Computed values

* Cu4CoSnSiS7 (P1): r2SCAN (remark: not the ground state) E_form -0.5 eV per atom
* NbVC (Pnma, No. 62): BLYP (remark: doubtful: it includes the strain energy of another functional's geometry) E_form -0.5 eV per atom
* ordered PtS0.5SeTe0.5 (Cm, No. 8): r2SCAN+rVV10 E_form -0.4 eV per atom
* HfFe2Al (P4/mmm, No. 123): r2SCAN (remark: doubtful: the run may have ended in a false, metastable or unconverged electronic or spin state) E_form -0.1 eV per atom
* Hf3PdNiCuAl3 (P-6, No. 174): rVV10 (remark: doubtful: it includes the strain energy of another functional's geometry) E_form -0.6 eV per atom
* BiBr3 (R-3, No. 148): r2SCAN (remark: doubtful: it includes the strain energy of another functional's geometry) E_form -1.0 eV per atom [experiment: BiBr3 (P21/c): formation enthalpy = -276.1 kJ/mol (298 K)]
* Hf2Zr4CoIn2 (Amm2, No. 38): PBEsol E_form -0.3 eV per atom
* FeCo2SiGe (Pmma, No. 51): OFR2 (remark: doubtful: it includes the strain energy of another functional's geometry) E_form -0.3 eV per atom
* Ba4AgAuO6 (Cmcm, No. 63): HSE06 (remark: doubtful: it includes the strain energy of another functional's geometry) E_form -1.9 eV per atom
* SrAg2SbAs (P4/nmm, No. 129): r2SCAN E_form -0.5 eV per atom
* ordered KAuSe1.75S0.25 (Imm2, No. 44): MACE-MPA-0 (machine-learned potential) E_form -0.6 eV per atom
* Pd2Ge3 (Pnma): optB88-vdW (remark: doubtful: it includes the strain energy of another functional's geometry) E_form -0.2 eV per atom
* CaAu2Al (Pnma, No. 62): vdW-DF2 (remark: doubtful: it includes the strain energy of another functional's geometry) E_form -0.7 eV per atom
* K5Li3O4 (P-43m): MACE-MPA-0 (machine-learned potential) E_form -1.1 eV per atom
* Ba2MgH6 (P-3m1): r2SCAN+D3(BJ) E_form -0.6 eV per atom
* BaNiRuGe2 (I-4m2, No. 119): SevenNet-l3i5 (machine-learned potential) (remark: doubtful: it relaxed to a cell whose proportions differ from the given one's by over 8%) E_form -0.5 eV per atom
* Sr2AlGeP (P21/m): MACE-MPA-0 (machine-learned potential) E_form -0.7 eV per atom
* Zr2Ta3Si4 (P21/c, No. 14): HSE06 (remark: doubtful: it includes the strain energy of another functional's geometry) E_form -0.9 eV per atom
* In8Al2AsPSb8 (C222): PBEsol E_form -0.1 eV per atom
* Sr2Ca2MgIn3 (R3m): r2SCAN E_form -0.4 eV per atom
* Au7Ag2In2 (C2/m, No. 12): PET-OMAD-S (machine-learned potential) E_form -0.1 eV per atom
* LiScRu2O6 (Pmc21, No. 26): r2SCAN E_form -2.0 eV per atom
* clinopyroxene NaScGe2O6: MACE-MPA-0 (machine-learned potential) E_form -2.4 eV per atom
* CaCd2TeO6 (R3, No. 146): SevenNet-0 (machine-learned potential) E_form -1.6 eV per atom